DFT results

[r²SCAN] WC (space group P-6m2, no. 187), isolated [0001] nanowire with a diameter of 1.33 nm, made, wire stoichiometry W19C19, 38 atoms in the 1D unit cell (remark: this method missed its lab check on elements' work functions; partly reconstructed from the ideal cut; magnetic here, unlike the bulk, perhaps spuriously): WF = 4.97 eV
[PBEsol on HSE06 geometries] amorphous La2O3 on amorphous SiO2, model's 2 O atoms bonded to five La in the amorphous La2O3 in a stack (remark: atoms' shifts narrowly missed their lab check; one small model of the interface): mean initial-state O 1s core-level shift (CLS), referenced to the average BE inside the a-La2O3 = -0.02 eV, lower end of the range of initial-state O 1s binding energy shifts from the average line inside the amorphous La2O3 = -0.22 eV, maximum initial-state O 1s binding energy minus the corresponding average inside the amorphous La2O3 = 0.18 eV